Q: What does r²SCAN give for CoRh3Ir2P3 (space group P4/nmm)?
A: The net magnetic moment μ is 0.00 μB/atom.

Q: What does r²SCAN give for Ra5Cl2F8 (space group I4/mmm)?
A: The net magnetic moment μ is 0.00 μB/atom.

Q: What does r2SCAN+rVV10 give for Nb₂Sn₅ (space group C2/m, monoclinic)?
A: The net magnetic moment μ is 0.00 μB/atom.

Task: estimate the r²SCAN result for Pb₈O₅(AsO₄)₂ (space group C2/m, monoclinic).
Answer: net magnetic moment μ 0.00 μB/atom

Q: What does r²SCAN give for KBF₄ (space group I4₁/a, tetragonal)?
A: The net magnetic moment μ is 0.00 μB/atom.

Q: What does HSE06 give for TlAlO₂ (space group C222₁, orthorhombic)?
A: The net magnetic moment μ is 0.00 μB/atom.

Q: What does r2SCAN+rVV10 give for RhSeF (space group C2/m, monoclinic)?
A: The net magnetic moment μ is 0.00 μB/atom.

Q: What does r²SCAN give for SrSm₂S₂F₄ (space group P4̄m2, tetragonal) (remark: 4f moments left out)?
A: The net magnetic moment μ is 0.00 μB/atom.

Task: estimate the r²SCAN result for BaGaSiH (space group P3m1, trigonal).
Answer: net magnetic moment μ 0.00 μB/atom

Task: estimate the optB86b-vdW result for LiCl (space group P4/nmm, tetragonal).
Answer: net magnetic moment μ 0.00 μB/atom

Q: What does r2SCAN+rVV10 give for InTiSeBr₅ (space group Pc, monoclinic)?
A: The net magnetic moment μ is 0.00 μB/atom.

Task: estimate the r2SCAN+rVV10 result for ScPd2Pb (space group Fm-3m).
Answer: net magnetic moment μ 0.00 μB/atom

Q: What does r²SCAN give for Pt₃B (space group P3̄1m, trigonal)?
A: The net magnetic moment μ is 0.00 μB/atom.

Q: What does r2SCAN+rVV10 give for LiMgPtIn (space group F4̄3m, cubic)?
A: The net magnetic moment μ is 0.00 μB/atom.

Q: What does r²SCAN give for CaSbO2I (space group Cmcm)?
A: The net magnetic moment μ is 0.00 μB/atom.

Task: estimate the r²SCAN result for K₃B₆O₁₀Br (space group R3m, rhombohedral).
Answer: net magnetic moment μ 0.00 μB/atom

Task: estimate the r²SCAN result for TiPdGe (space group F4̄3m, cubic).
Answer: net magnetic moment μ 0.00 μB/atom

Q: What does r²SCAN give for AlRh₂V₃O₁₂ (space group C2/m, monoclinic)?
A: The net magnetic moment μ is 0.00 μB/atom.

Task: estimate the r2SCAN+rVV10 result for cubic perovskite CsSnBr₃.
Answer: net magnetic moment μ 0.00 μB/atom

Q: What does r²SCAN give for NiCu₃As₂ (space group P4mm, tetragonal)?
A: The net magnetic moment μ is 0.00 μB/atom.

Q: What does r²SCAN give for ReAl (space group P4/nmm, tetragonal)?
A: The net magnetic moment μ is 0.00 μB/atom.

Task: estimate the r²SCAN result for In₂Re₃Se₆ (space group C2/c, monoclinic).
Answer: net magnetic moment μ 0.00 μB/atom

Task: estimate the r²SCAN result for K₂Rh₅B₄ (space group Fmmm, orthorhombic).
Answer: net magnetic moment μ 0.00 μB/atom

Q: What does r2SCAN+rVV10 give for BaPtZn (space group Pnma, orthorhombic)?
A: The net magnetic moment μ is 0.00 μB/atom.

Task: estimate the r²SCAN result for LaTaO₂F₄ (space group P6₃/m, hexagonal).
Answer: net magnetic moment μ 0.00 μB/atom

Q: What does r²SCAN give for ZrSBr (space group F4̄3m, cubic)?
A: The net magnetic moment μ is 0.00 μB/atom.

Task: estimate the r²SCAN result for Pd₆Tl₂H (space group Fm3̄m, cubic).
Answer: net magnetic moment μ 0.00 μB/atom

Task: estimate the r2SCAN+rVV10 result for Zr2GaC (space group P63/mmc).
Answer: net magnetic moment μ 0.00 μB/atom

Q: What does r2SCAN+rVV10 give for CsCu(OH)2 (space group P21/c)?
A: The net magnetic moment μ is 0.00 μB/atom.

Q: What does r²SCAN give for Ni₂ZnGe (space group P2₁, monoclinic)?
A: The net magnetic moment μ is 0.00 μB/atom.

Task: estimate the r2SCAN+D4 result for ZrNF (space group Pnma, orthorhombic).
Answer: net magnetic moment μ 0.00 μB/atom

Q: What does r2SCAN+rVV10 give for Li₃La₂P₃ (space group R3̄m, rhombohedral)?
A: The net magnetic moment μ is 0.00 μB/atom.